| crystal | case | method | remark | d_min(F_molecule–H_surface) [Å] | precursor W height above the top non-hydrogen atom of the undisturbed layer [Å] | total Bader charge of the adsorbed molecule [e] |
|---|---|---|---|---|---|---|
| amorphous SiO2 with 4.1 OH per 100 Å² of surface | WF6 adsorbed on a full inhibitor layer of bis(dimethylamino)dimethylsilane (bound by SiMe2(NMe2)2 + H* → SiC4H12N* + C2H7N; 2.1 per nm²), less one molecule per cell,, lateral cell area: 1.45 nm² | r²SCAN+rVV10 | one patch of a glass that a learned potential made; the reference layer relaxed to a lower form; the slab has a lower form | 2.44 | -1.2 | -0.03 |